Calculated properties

crystal, space group, theory, average volume per atom [Å³ per atom]
CuV3O8, P-1, DFT (r2SCAN), 13